Simulation summary

rev-vdW-DF2//r²SCAN+rVV10 gives the reaction N-H* + WCl5 → N-WCl4* + HCl at a full inhibitor layer of acetic acid (bound by AcOH + NH2* → C2H3O2* + NH3; 4.3 per nm²), less one molecule per cell, on amorphous Si3N4 with 4.3×10¹⁴ cm⁻² NH2 and 4.3×10¹⁴ cm⁻² NH (A = 1.16 nm² per cell) (remark: not checked against measurements; its edge-sharing tetrahedra may be unusually reactive; one patch of a glass that a learned potential made; the slab has a lower form) a reaction energy from the separated reactants to the separated products of -0.35 eV.